DFT results

intermetallic AuCu2Zn in Pmmm, no. 47, (110) facet, 17.4 Å film
functional: DFT (PBEsol)
average DOS within approximately ±0.2 eV of the Fermi level: 0.300 states/eV per atom

Ge1 N2 Si1 V4 in P-6m2, no. 187
functional: r2SCAN meta-GGA
heat of formation: -0.8 eV/atom

intermetallic Mn2RhGa in F-43m, no. 216, neutral antisite gallium on the manganese sublattice (Ga_Mn) (next to 4 Mn and 4 Rh), 32-atom cell, from the pure elements
functional: r2SCAN meta-GGA
remark: not the ground state; doubtful: it includes the strain energy of another functional's geometry
energy of formation: -0.1 eV

CaWO4 in P2/c, (010) surface, 17.3 Å film
functional: revTPSS
EA: 3.1 eV